Simulation summary

1. WTe2 (space group P-6m2), -1% biaxial strain in the (0001) plane: HSE03 theoretical lowest direct bandgap 1.381 eV
2. Co₁₂Cu₃Pd (space group P6̄m2): PBEsol+DMFT maximum PM-phase persistent d-shell moment 0.833 μ_B, maximum instantaneous local moment of a d shell 1.624 μ_B, quasiparticle mass enhancement 2.179
3. ordered Cd₀.₈Hg₀.₂S₀.₈Te₀.₂ (space group Imm2): PBEsol ΔEf -0.46 eV/atom
4. Cu₃Mo₁₃ (space group Amm2): EAM (force field) VRH shear modulus G 104.2 GPa, isotropic Young's modulus in the Voigt–Reuss–Hill (VRH) scheme 267.2 GPa, polycrystalline Poisson's ratio ν (Hill average) 0.282, aggregate compressional wave velocity VP 5.925 km s⁻¹, transverse acoustic velocity vT in polycrystalline form 3.265 km s⁻¹, Debye temperature from elastic constants 436.7 K